Q: What does r2SCAN+D4 give for lanthanum copper oxide (LaCuO<sub>3</sub>) (No. 221) (initialized in the P4/mmm phase) (remark: doubtful: it includes the strain energy of another functional's geometry)?
A: The E<sub>form</sub> is -2.33 eV/atom.